{"compound": "HgPbSeTe", "space_group": "R3m, rhombohedral", "method": "PBE0", "remark": "doubtful: the step to a band edge, which was taken from another method's bands, may not hold here", "calculated min. direct gap [eV]": 1.549}
{"compound": "GePbSi₁₄", "space_group": "P4̄2m, tetragonal", "system": "-1% biaxial strain in the (100) plane", "method": "PET-MAD-S 1.6 (machine-learned potential)", "volume per atom [Å³/atom]": 21}
{"compound": "CuPt-ordered InAs₀.₅Sb₀.₅", "space_group": "R3m, rhombohedral", "method": "PBEsol", "volume per atom [Å³/atom]": 31}
{"compound": "Ir₃Ru₄", "space_group": "R3̄m, rhombohedral", "method": "PBEsol", "D_calc [g/cm³]": 17.05, "average nearest-neighbour interatomic distance [Å]": 2.666, "lattice parameter a [Å]": 2.681, "cell length c [Å]": 46.03, "⟨dNN⟩ (Ir site, 12-fold coordination) [Å]": 2.687}